DFT (r2SCAN) run on benitoite-type BaSi4O9 finished: density of states effective mass for electrons = 0.63 mₑ, CB effective density of states at 300 K = 1.3e+19 cm⁻³, CB1–CB2 separation = 0.96 eV, hole effective mass = 2.6 mₑ, hole DOS effective mass = 6.4 mₑ, N_V (300 K) = 4.1e+20 cm⁻³
r2SCAN+rVV10 run on C10H8F6N8O (Cc) finished: density of states effective mass for electrons = 11 mₑ, CB effective density of states at 300 K = 9.5e+20 cm⁻³, CB1–CB2 separation = 0.00 eV, hole effective mass = 31 mₑ, hole DOS effective mass = 14 mₑ, N_V (300 K) = 1.2e+21 cm⁻³
r2SCAN+rVV10 run on KLi2Bi (Pmmn) finished: density of states effective mass for electrons = 0.17 mₑ, CB effective density of states at 300 K = 1.8e+18 cm⁻³, CB1–CB2 separation = 0.79 eV, hole effective mass = 0.34 mₑ, hole DOS effective mass = 0.74 mₑ, N_V (300 K) = 1.6e+19 cm⁻³
DFT (r2SCAN) run on PrBi2O4Cl (P4/mmm) finished: density of states effective mass for electrons = 0.32 mₑ, CB effective density of states at 300 K = 4.5e+18 cm⁻³, CB1–CB2 separation = 2.23 eV, hole effective mass = 1.2 mₑ, hole DOS effective mass = 2.5 mₑ, N_V (300 K) = 1e+20 cm⁻³